Calculated properties

When a Zn atom (bonded to 4 O at 1.87 to 2.01 Å) in amorphous ternary oxide containing indium and zinc in a mole ratio of 1 to 5 (defect-free, melt-quenched sample 1) is calculated with LAK on r2SCAN geometries (remark: such values missed their lab check; a learned potential made the glass), the ⁶⁷Zn quadrupole coupling constant (C_Q) is -19.7 MHz.